First-principles data

DD-PBE0 on HSE06 geometries run on hexagonal La2O3 (space group P-3m1), Cr on La's site, charge 0, spin 3/2, about Cs symmetry, nucleus: La with 7 O at 2.37 to 2.78 Å, 3.9 Å from the atom with the most spin, mean of 2 alike (remark: hardly checked against measurements for such a metal; the isotropic part lacks core polarization) finished: A_iso(¹³⁹La) = -1.31 MHz, lanthanum-139 axial hyperfine parameter b (with A∥ = a + 2b) = -0.26 MHz